| Formula | Space group | System | Method | Remark | Result |
|---|---|---|---|---|---|
| NaMoAl2F6 | No. 225 | using the NaMoTl2F6 cell parameters | HSE06 hybrid DFT | - | calculated energy gap 2.24 eV |
| SnPbGe2CSi3 | No. 6 | - | DFT-LDA | doubtful | average DOS within approximately ±0.4 eV of the Fermi level 0.294 states/eV per atom |